Calculated properties

Compound	Case	Functional	Remark	log10 θeq of the intact molecule at 250 °C, neglecting reactions
bare W(110) slab	tetrakis(dimethylamido)hafnium adsorbed on a full inhibitor layer of 1,2,4-triazole (bound by triazole → C2H3N3*; 2.7 per nm²), less one molecule per cell,, 1.48 nm² cell, gas at 10 Pa	transition-state theory on r²SCAN+rVV10	not checked against measurements; with estimated vibrations	0.0